Calculated properties

gaseous WCl5(OSiMe3), name: pentachloro(trimethylsiloxo)tungsten
functional: ωB97X-D3(BJ)
shortest center-to-ligand W-Cl distance: 2.282 Å
largest W–Cl separation between centre and ligand: 2.320 Å
interatomic distance d(W-O): 1.793 Å
Cl-W-Cl bond angle (min.): 87 °
max. bond angle Cl-W-Cl: 178 °
minimum bond angle θ(Cl–W–O): 88 °